amorphous InZnO_x (In/Zn = 1/1), Zn atom (bonded to 4 O; 2.36 Å from the defect) at interstitial H (charge -1; as a hydroxyl; nearest metals Zn at 2.4 Å, Zn at 2.4 Å, Zn at 2.5 Å, In at 2.7 Å and In at 3.0 Å) by LAK on r²SCAN geometries (remark: such values missed their lab check; a learned potential made the glass; it may ionize in a larger cell; metals trap two of the electrons, and in HSE06 such forms are almost never as stable as charge +1) → nuclear quadrupole coupling constant C_Q of ⁶⁷Zn 41.5 MHz
InGaZnO₄ quenched into the amorphous state at 3 K ps⁻¹, O atom (bonded to 3 Ga; 3.53 Å from the defect) at interstitial H (charge -1; as a hydroxyl; nearest metals Zn at 2.4 Å, Ga at 2.5 Å, In at 2.6 Å, In at 2.7 Å and Zn at 3.0 Å) by r2SCAN meta-GGA (remark: not checked against measurements; a learned potential made the glass; it may ionize in a larger cell; metals trap two of the electrons, and in HSE06 such forms are almost never as stable as charge +1; includes a lasting rearrangement of the glass; without the cell's charged background, about 0.2 eV higher per unit of positive charge; with the core hole its sign may differ) → initial-state O 1s core-level binding energy shift relative to the O average in the defect-free film 0.63 eV, initial-state chemical shift of the O 1s XPS binding energy from the same atom's defect-free value 0.11 eV